First-principles data

Q: What does PBEsol on r2SCAN+rVV10 geometries give for a free-standing (001) film of 6 cation layers cut from tetragonal (P42/nmc) HfO2 (indexed on a 3.6 × 3.6 × 5.2 Å cell, with 2 × (O replaced by 2 F) on each face per 25 Å² cell) (remark: not checked against measurements)?
A: The energy of the parent bulk crystal relative to the bulk monoclinic (P21/c) phase is 134.8 meV per cation.